We ran PET-OMat-S (machine-learned potential) on In2B2Al3As7 (R3m) and found that its lowest zone-center optical phonon frequency (negative if imaginary) is 30.42 1/cm.